Calculated properties

* individual Ir adatom on the (2×1) reconstruction of Si(100) with all dimer atoms singly Cl-terminated, reactive adsorption included: HSE06+D3(BJ)//r2SCAN+rVV10 (remark: the same calculation in r2SCAN+rVV10 missed its lab check; an atom lies within the surface; it reacts with the surface, and a lower structure may well be missing) atomic binding energy to the surface, referenced to the atom in vacuum (positive if bound) 5.66 eV
* a single Ti adatom on bare GaAs(110), including any reaction with the surface: rev-vdW-DF2 (remark: the same calculation in r2SCAN+rVV10 missed its lab check; it reacts with the surface, and a lower structure may well be missing) atomic binding energy to the surface, referenced to the atom in vacuum (positive if bound) 4.03 eV
* single Zn atom adsorbed on monolayer WSe₂, unreacted with the surface: rev-vdW-DF2 (remark: the same calculation in r2SCAN+rVV10 missed its lab check) atomic binding energy to the surface, referenced to the atom in vacuum (positive if bound) 0.15 eV
* a single Au adatom on TiN(111), with a full layer of O in the places of the next N, unreacted with the surface: PBEsol (remark: the same calculation in r2SCAN+rVV10 missed its lab check; rests on an intact structure that is metastable against reacting with the surface; an idealized termination) atomic binding energy to the surface, referenced to the atom in vacuum (positive if bound) 0.54 eV
* silver adatom on molybdenum (110), unreacted with the surface: r2SCAN+rVV10 (remark: this method missed its lab check) atomic binding energy to the surface, referenced to the atom in vacuum (positive if bound) 3.07 eV
* single Ru adatom on β-Si3N4(10-10) with 4.5 NH2 and 4.5 NH per nm², unreacted with the surface: r2SCAN+rVV10 (remark: this method missed its lab check; may include a change of the surface itself; rests on an intact structure that is metastable against reacting with the surface) atomic binding energy to the surface, referenced to the atom in vacuum (positive if bound) 1.47 eV
* single Ag adatom on monolayer h-BN, unreacted with the surface: HSE06+D3(BJ)//r2SCAN+rVV10 (remark: the same calculation in r2SCAN+rVV10 missed its lab check) atomic binding energy to the surface, referenced to the atom in vacuum (positive if bound) 0.23 eV
* a single Cu adatom on monolayer 1T-HfS2, unreacted with the surface: PBEsol (remark: the same calculation in r2SCAN+rVV10 missed its lab check) atomic binding energy to the surface, referenced to the atom in vacuum (positive if bound) 3.28 eV
* a single Ti adatom on bare wurtzite ZnO(10-10), including any reaction with the surface: r2SCAN+rVV10 (remark: this method missed its lab check; it reacts with the surface, and a lower structure may well be missing) atomic binding energy to the surface, referenced to the atom in vacuum (positive if bound) 6.69 eV
* single titanium adatom on bare WC(0001) ending in W, unreacted with the surface: RPBE (remark: the same calculation in r2SCAN+rVV10 missed its lab check) atomic binding energy to the surface, referenced to the atom in vacuum (positive if bound) 4.28 eV
* single In adatom on α-cristobalite SiO2(101) with 4.9 F per nm², unreacted with the surface: PBEsol (remark: the same calculation in r2SCAN+rVV10 missed its lab check) atomic binding energy to the surface, referenced to the atom in vacuum (positive if bound) 0.17 eV
* a single Bi adatom on graphene, unreacted with the surface: rev-vdW-DF2 (remark: the same calculation in r2SCAN+rVV10 missed its lab check) atomic binding energy to the surface, referenced to the atom in vacuum (positive if bound) 0.19 eV